Q: What does GGA-PBE give for the (11-20) surface of wurtzite SiGe in P63mc (9.9 Å film, hydrogen-capped)?
A: The ionization energy is 4.6 eV.

Q: What does GGA-PBE give for Nb2CN in Pmm2?
A: The lattice constant a is 2.868 Å, the lattice constant b is 3.014 Å and the lattice constant c is 5.203 Å.

Q: What does SCAN give for a CrB-type ZrNi(001) slab (6.1 Å thick film)?
A: The density of states within about 0.2 eV of the Fermi level is 0.972 states/eV per atom.

Q: What does MS2 give for AgCuPdSn in Pmn21?
A: The density of states within about 0.2 eV of the Fermi level is 0.357 states/eV per atom.

Task: estimate the optB88-vdW result for a neutral N vacancy (next to 1 Al and 3 In) in AlInN2 in R3m (28-atom cell, from the pure elements) (remark: doubtful: it includes the strain energy of another functional's geometry).
Answer: defect formation energy 2.0 eV

Task: estimate the GGA-PBEsol result for the (010) surface of Nb2O5 in Pmmn (19.3 Å film).
Answer: surface energy 0.7 J/m2

Q: What does GGA-PBE give for a V_Cr⁰ center in CuAl2-type CrSb2 (24-atom simulation cell)?
A: The density of states within about 0.4 eV of the Fermi level is 0.680 states/eV per atom, the spin polarisation near the Fermi level is 18.31 %, the net spin moment of the cell is 13.69 μB and the largest spin moment on one atom is 2.610 μB.

Task: estimate the GGA-PBEsol result for an O_N center (site 3 of 3) in Sc5InN6 (scandium indium nitride) in P-3m1 (site fraction 1/18).
Answer: lattice constant a 3.189 Å, lattice constant c 15.52 Å, mean distance from the doped site to its 6 nearest neighbours 2.282 Å and change in volume per atom -0.233 %